DFT results

| Crystal | System | Functional | Remark | Result |
|---|---|---|---|---|
| otherwise H-covered Si(110) | reaction In(CH3)3(g) → In(CH3)2* + CH3* (dissociative adsorption) at two bonded surface atoms (bare Si and bare Si), 1.25 nm² cell | HSE06-D3(BJ)//r²SCAN+rVV10 with a ωB97M-V cluster correction | not checked against measurements | adsorption energy before reaction (negative if bound) -0.87 eV; overall reaction energy, from the separated reactants to the product -3.29 eV |
| dissociation of an isolated Zn(SiCl₃)Cl molecule into Zn(SiCl₃) and Cl⁻ upon capture of a free electron | - | r²SCAN-D4//ωB97X-D3(BJ) | not checked against measurements | 0 K thermochemical threshold energy 0.89 eV |